Task: estimate the HSE06 result for Bi2Sc2AlN5 in R3m.
Answer: calculated E_gap 0.00 eV

Q: What does LDA give for YB6 in Pm-3m?
A: The calculated E_gap is 0.00 eV.

Q: What does HSE06 give for ScGaAl2N4 in Pmm2 (-1% biaxial strain in the (001) plane)?
A: The calculated E_gap is 3.78 eV.

Q: What does LAK give for Sr2CuSi in Amm2?
A: The calculated E_gap is 0.00 eV.

Task: estimate the PBEsol result for MgCd4Te5 in R3m (+2.25% uniaxial strain along [1-100]).
Answer: calculated E_gap 0.78 eV

Q: What does HSE06 give for TiSnPtSe6 in P312 (at 3 gigapascals) (remark: doubtful: the k-points may have missed a band edge, or a crossing of bands)?
A: The calculated E_gap is 0.39 eV.

Q: What does r²SCAN give for Cu2CdSnS2Te2 in Fmm2 (at 1 gigapascals) (remark: doubtful: the gap is so narrow that the bands may be crossed or inverted)?
A: The calculated E_gap is 0.06 eV.

Task: estimate the HSE12s result for Zr2Ta2SiGe in Cmcm.
Answer: calculated E_gap 0.00 eV

Task: estimate the MVS result for Ir3Pd in R-3m.
Answer: calculated E_gap 0.00 eV

Q: What does HSE06 give for Ni2AuSn2 in P3m1 (at 9 GPa)?
A: The calculated E_gap is 0.00 eV.

Q: What does LDA give for Mo7Ge in Pm-3?
A: The calculated E_gap is 0.00 eV.

Q: What does HSE06 give for InAl3Ga2N6 in Cm (+3% biaxial strain parallel to (001), zero out-of-plane strain)?
A: The calculated E_gap is 3.21 eV.

Q: What does HISS give for Zr2AuB2 in Cmmm?
A: The calculated E_gap is 0.00 eV.

Q: What does sX-LDA give for SnGe2SiSe8 in P-4?
A: The calculated E_gap is 1.99 eV.

Task: estimate the evGW0@r²SCAN result for B3As2Sb in P3m1 (-2.25% biaxial strain in the (10-10) plane, other dimensions held).
Answer: calculated E_gap 1.12 eV

Q: What does LDA give for Ga4NAs2Sb in I-4?
A: The calculated E_gap is 0.00 eV.

Task: estimate the LDA result for Cu2CdSnSSe3 in Cm (uniaxial strain ∥ [010]: +2%).
Answer: calculated E_gap 0.00 eV

Q: What does LC-ωPBE give for ordered Sn0.125Ge0.125Si0.75 in Pm (+2.25% [100]/[001] shear strain)?
A: The calculated E_gap is 4.68 eV.

Q: What does rev-vdW-DF2 give for TiSn3Se8 in P2/m (+2.4% uniaxial strain along [100])?
A: The calculated E_gap is 0.00 eV.

Task: estimate the evGW@r²SCAN result for cubic MgZrF6.
Answer: calculated E_gap 12.73 eV

Q: What does HSEsol give for TaS in P63/mmc?
A: The calculated E_gap is 0.00 eV.

Task: estimate the r²SCAN result for GaAlAsSb in Pmm2 (-1.5% biaxial strain in the (001) plane, other dimensions held).
Answer: calculated E_gap 0.48 eV

Q: What does LC-ωPBE give for Sr2AlNbO6 in Fm-3m (+3% biaxial strain in the (111) plane, other dimensions held)?
A: The calculated E_gap is 9.86 eV.

Q: What does PBEsol give for Cd3In2GaSb3S3 in Cm?
A: The calculated E_gap is 0.00 eV.

Q: What does OFR2 give for Al2ZrO5 in Cmcm (-0.5% biaxial strain parallel to (001))?
A: The calculated E_gap is 4.85 eV.

In experiments on ZnS (F-43m), the band gap is 3.6 eV (β, 0 K).
Q: What does ωB97X give for zincblende ZnS?
A: The calculated E_gap is 7.95 eV.

Task: estimate the DD-r²SCANH result for Rb6H4IBr in C2/m (constrained to the Cs6H4IBr lattice).
Answer: calculated E_gap 5.79 eV

Q: What does AM05 give for Zr4PtCu in Cmmm?
A: The calculated E_gap is 0.00 eV.

Task: estimate the HSE06 result for MgZrN2 in R-3m.
Answer: calculated E_gap 2.08 eV

Q: What does HISS give for ZnGa2SiAs4 in I-42m (+2% biaxial strain parallel to (100), zero out-of-plane strain)?
A: The calculated E_gap is 1.82 eV.

Task: estimate the LDA result for LiAlO2 in P3m1.
Answer: calculated E_gap 5.76 eV

Q: What does WC give for W2MoNi in P4/mmm?
A: The calculated E_gap is 0.00 eV.